At the HSE12s level, cesium indium bismuth iodide (Cs2InBiI6) [R-3] shows a calculated band gap of 1.23 eV.
At the PET-MAD-S 1.6 (machine-learned potential) level, B19 TiPt (under biaxial strain of -1% in the (100) plane) shows an energy relative to the unstrained cell of 3.421 meV/atom and a mean in-plane stress, positive in tension of -3.659 GPa.